MgZnO₂ in space group Pmc2₁ with 3.12% Zr substitution on the Mg sublattice, 6.6×10²⁰ cm⁻³, chemically ordered alloy, periodic neutral impurities, r2SCAN lattice of the undoped host, spin-orbit coupling neglected / TASK on r²SCAN geometries (remark: not checked against measurements) / mean energy of the lowest Zr d resonance in the conduction band relative to the VBM 5.23 eV / minimum energy of the lowest Zr d level in the CB, measured from the valence band maximum 5.13 eV / lowest Zr d conduction-band resonance, upper edge above the VBM 5.30 eV / filling fraction of the lowest-lying Zr d state in the conduction band 0.0 % / Zr weight of the lowest Zr d level in the conduction band 76 %